Within DD-PBE0 on HSE06 geometries, Ti substituting for La in A-type La2O3 (charge +2, spin 1/2, about Cs symmetry, nucleus: La with 7 O at 2.35 to 2.83 Å, 4.98 Å from the atom with the most spin, mean of 2 alike) (remark: the isotropic part lacks core polarization) is found to have an A_iso(¹³⁹La) of 2.06 MHz and an anisotropic HF constant b of ¹³⁹La (defined by A∥ = a + 2b) of 0.67 MHz.